rev-vdW-DF2 predicts that CHC(CH)O on the (10-15) surface of ruthenium has a closest C(ads)–Ru(surf) contact of 2.05 Å, a closest O(ads)–Ru(surf) contact of 2.10 Å, an intra-adsorbate C–H bond length of 1.10 Å, a length of the C–C bond in the adsorbed state of 1.46 Å and an intra-adsorbate C–O bond length of 1.32 Å.